Simulation summary

With r²SCAN, we obtain for eta-Ti3NiAl2N(100) (outermost layer a half layer of Ti, subsurface Ti) an isotropic part of the surface stress tensor (positive for tension) of 0.2 N/m.
With r2SCAN+rVV10, we obtain for the (100) surface of Ca2ScGaTe5 (space group Cmc21) (ending in Ca2ScGaTe5 over Ca2ScGaTe5) an isotropic part of the surface stress tensor (positive for tension) of 0.1 N/m.
Calculations on Hf4ZrC4(101) (space group I4/m) (outermost layer Hf, subsurface C and Hf) with r²SCAN yield an isotropic part of the surface stress tensor (positive for tension) of 0.6 N/m.
With r²SCAN, we obtain for YZnGa(10-12) (space group P6_3/mmc) (outermost layer ZnGa, subsurface 2 Y) an isotropic part of the surface stress tensor (positive for tension) of 1.0 N/m.
Calculations on the (110) surface of Gd2NCl3 (space group Pbcn) (ending in half a plane of Cl over Cl, pattern: 2 of 2 that end so) with r²SCAN yield an isotropic part of the surface stress tensor (positive for tension) of 0.4 N/m.
Calculations on SrAg2GeF8(101) (space group P2/m) (outermost layer F, subsurface F) with r²SCAN yield an isotropic part of the surface stress tensor (positive for tension) of 0.3 N/m.
Calculations on the (10-10) surface of wurtzite CdSe (space group P63mc) (ending in CdSe over CdSe) with r2SCAN+rVV10 yield an isotropic part of the surface stress tensor (positive for tension) of 0.2 N/m.
With r²SCAN, we obtain for CeRhSi3(100) (space group I4mm) (outermost layer CeRhSi3, subsurface CeRhSi3) an isotropic part of the surface stress tensor (positive for tension) of 1.9 N/m.
With r²SCAN, we obtain for marcasite-type ruthenium diarsenide(101) (space group Pnnm) (outermost layer As, subsurface Ru) an isotropic part of the surface stress tensor (positive for tension) of 0.4 N/m.
Calculations on the (011) surface of Sr8Cu3In4N5 (space group Immm) (ending in Sr over In) with r²SCAN yield an isotropic part of the surface stress tensor (positive for tension) of 1.0 N/m.
Calculations on the (10-12) surface of hibonite (calcium hexaaluminate) (outermost layer a half layer of Al, subsurface AlO) with r²SCAN yield an isotropic part of the surface stress tensor (positive for tension) of -1.0 N/m.
Calculations on YScIr2(001) (space group P4/mmm) (outermost layer a half layer of Y, subsurface Ir) with r²SCAN yield an isotropic part of the surface stress tensor (positive for tension) of 4.0 N/m.